Simulation summary

PBE gives TiNiSi (space group F-43m) an average electron effective mass of 0.89 m_e.
PBE predicts that a slab model of the (100) surface of InPd3 (thickness ≈ 8 Å, indexed as {110} in the underlying tetragonal cell, Tl substituted for the outermost In) has a DOS within ~0.2 eV of EF of 0.560 states/eV per atom.